DFT results

Within PBE, monoclinic PtNi$_3$Ti$_2$Si$_2$ (Pm, #6) is found to have a formation energy of -0.6 eV/atom.
monoclinic CdSnSi$_2$O$_7$ (C2, #5) was studied in PBE, where its formation energy equals -2.2 eV/atom.
orthorhombic HfGe$_2$TiO$_8$ (Cmmm, #65) was studied in SevenNet-l3i5 (machine-learned potential), where its formation energy equals -2.4 eV/atom.
Ti7IrSi8 (Pm) was studied in PBE (remark: doubtful: it includes the strain energy of another functional's geometry), where its formation energy equals -0.7 eV/atom.